Calculations on MnNi₃Ga₂ (P3̄m1) (+1.5% isotropic strain within the (0001) plane) with AM05 yield a net magnetic moment of 0.66 μB/atom.